Calculated properties

Formula & Symmetry & Case & Theory & Result \\
\hline
Cr2CeSi2C & P4/mmm & - & r2SCAN meta-GGA & theoretical density 6.06 g cm⁻³; decomposition energy ΔE_d (compound minus competing phases) -36 meV per atom; E_coh 5.09 eV per atom; Fermi-level density of states 0.75 per eV per atom \\
NbTiAlO6 & P4_2nm & - & the RPA on the volume (on r2SCAN's orbitals) & volume in the random-phase approximation 10.35 Å^3/atom \\
Ca2Sr2As2O & I4/mmm & - & AFQMC on cohesion (with the RPA's size correction) & auxiliary-field QMC cohesive energy E_coh 4.14 eV per atom; relative correlation contribution to the cohesive energy 36 % \\
Ta5Mo6Fe & Immm & (011) surface & r2SCAN meta-GGA & work function φ 4.0 eV \\